Crystal & Symmetry & System & Functional & Remark & Energy of formation [eV] \\
\hline
Pt3Ni5Ge5Si3 & Cm & neutral Ge vacancy (site 2 of 4), 32-atom cell, from the pure elements & N12 & doubtful: it includes the strain energy of another functional's geometry & 2.21 \\
AuCu$_{5}$Sn$_{4}$ & P1, no. 1 & neutral vacant copper site (next to 2 Au, 3 Cu and 5 Sn), 30-atom host supercell, chemical potentials taken from the elemental phases & HSE06 & doubtful: it includes the strain energy of another functional's geometry & -0.34 \\
Ni$_{7}$Ta & P$\bar{6}$m2, no. 187 & neutral vacant nickel site (site 2 of 3), in the tantalum-rich limit, using a cell of 24 atoms & SG4 & doubtful: it includes the strain energy of another functional's geometry & 1.62 \\
GaNi$_{8}$Y$_{3}$ & Cm, no. 8 & neutral antisite gallium on the yttrium sublattice (next to 1 Ga, 12 Ni and 3 Y), 36-atom host supercell, chemical potentials taken from the elemental phases & LDA & doubtful: it includes the strain energy of another functional's geometry & 1.08 \\
SnGe2Si3N8 & R-3m & neutral Ge-on-Si antisite, 28-atom cell, from the pure elements & HSE06 & doubtful: it includes the strain energy of another functional's geometry & 2.53 \\
La8As5S3 & R-3m & neutral As vacancy (site 2 of 3), 32-atom cell, from the pure elements & r2SCAN & - & 4.32 \\
Al$_{4}$InSr$_{2}$Zn$_{3}$ & P$\bar{4}$m2, no. 115 & neutral vacant aluminum site (site 1 of 3), 30-atom host supercell, chemical potentials taken from the elemental phases & r2SCAN+SOC & doubtful: it includes the strain energy of another functional's geometry & 1.58 \\
Ti5Mo & P-1 & neutral Ti vacancy (13-fold site), 36-atom cell, Mo-rich & PBEsol & - & 2.48 \\
Mg2Cd3SSe4 & Cm & neutral S interstitial, 30-atom cell, from the pure elements & MACE-MPA-0 (machine-learned potential) & - & 0.98 \\
Cs2S & Pnma & neutral Kr interstitial, 48-atom cell, Cs-rich & WC & doubtful: it includes the strain energy of another functional's geometry & 1.15 \\
YPdGa2Al4 & P4/mmm & neutral Al-on-Y antisite, 32-atom cell, from the pure elements & MACE-MPA-0 (machine-learned potential) & - & 3.18 \\
CuH$_{2}$K & C2/m, no. 12 & neutral vacant hydrogen site (site 1 of 2), 32-atom host supercell, chemical potentials taken from the elemental phases & r2SCAN+D3(BJ)-ATM & - & 1.44 \\
GeSi$_{5}$W$_{3}$ & Fmm2, no. 42 & neutral vacant tungsten site (next to 1 Ge and 9 Si), 27-atom host supercell, chemical potentials taken from the elemental phases & PET-OMat-S (machine-learned potential) & - & 3.25 \\
Al$_{3}$Pt$_{2}$ & P$\bar{3}$m1, no. 164 & neutral vacant platinum site, in the platinum-rich limit, using a cell of 45 atoms & LDA & doubtful: it includes the strain energy of another functional's geometry & 3.28 \\
Hf$_{3}$SSe$_{3}$Te$_{2}$ & P3m1, no. 156 & neutral vacant tellurium site (site 1 of 2), 36-atom host supercell, chemical potentials taken from the elemental phases & rVV10 & - & 2.91 \\
Bi$_{2}$LaSn & P4/mmm, no. 123 & neutral native tin interstitial, 32-atom host supercell, chemical potentials taken from the elemental phases & r2SCAN+SOC & doubtful: the cell, or its vacuum, may be too small for this result & 1.76 \\